Task: estimate the MACE-MPA-0 (machine-learned potential) result for tetragonal ordered In0.5Ga0.25Al0.25Sb (space group P-42m).
Answer: c44 28.60 GPa, Poisson's ratio (Voigt–Reuss–Hill average) 0.303, HV (empirical estimate) 3.130 GPa, speed of sound (longitudinal, polycrystalline) 3.779 km/s, transverse acoustic velocity vT in polycrystalline form 2.008 km/s and Debye temperature derived from elastic moduli 208.6 K

Q: What does Stillinger-Weber (force field) give for rhombohedral Hg6ZnSeTe6 (space group R3m)?
A: The c44 is 14.35 GPa.